Simulation summary

Compound, Space group, Method, Drude plasma frequency [eV], RMS Fermi velocity [×10⁵ m/s], ρλ [×10⁻¹⁶ Ω m²], Minimum plasma frequency [eV], Highest plasma frequency ωp in any direction [eV], Resistivity–mean free path product along the best axis [×10⁻¹⁶ Ω m²]
Cu15Zn4In, No. 123, r²SCAN, 7.84, 10.2, 8.37, 7.48, 8.01, 8.01